Computed values

crystal  space group  system  theory  remark  net spin on the atom (in its Voronoi cell) [electrons]
silicon  -  hydrogen–gold defect pair (H_i–Au_Si), charge -1, spin 1/2, about C1 symmetry, nucleus: Si with 4 Si at 2.36 to 2.37 Å, 3.81 Å from the atom with the most spin  DD-PBE0 on HSE06 geometries  -  0.034
beta-silicon nitride  -  phosphorus substitutional on silicon, charge -2, spin 1/2, about C1 symmetry, nucleus: Si with 4 N at 1.72 to 1.74 Å, 5.18 Å from the atom with the most spin  PBEsol on HSE06 geometries  this charge is never the stable one  0.002
4H-silicon carbide  -  oxygen–hydrogen defect pair (O_i–H_i), 4H polytype, charge 0, spin 1/2, about C1 symmetry, nucleus: Si with 3 C at 1.83 to 1.89 Å and 1 O at 1.87 Å, with the most spin  PBEsol on HSE06 geometries  this charge is never the stable one  0.162
rutile SnO2  P42/mnm  F on O's site next to a vacancy of Sn, charge -2, spin 1/2, about C1 symmetry, nucleus: Sn with 6 O at 1.97 to 2.10 Å, 5.05 Å from the atom with the most spin  HSE06 hybrid DFT  -  0.000
monoclinic hafnium oxide  P21/c, #14  phosphorus substitutional on oxygen, charge 0, spin 1/2, on the O site with 3 Hf at a mean 2.08 Å, about C1 symmetry, nucleus: Hf with 6 O at 2.06 to 2.28 Å and 1 P at 2.45 Å, 2.45 Å from the atom with the most spin  PBEsol on HSE06 geometries  this charge is never the stable one  0.054
α-quartz SiO2  P3221  C on Si's site, charge -1, spin 1/2, about C1 symmetry, nucleus: Si with 4 O at 1.60 to 1.63 Å, 2.9 Å from the atom with the most spin  DD-PBE0 on HSE06 geometries  this charge is never the stable one  0.019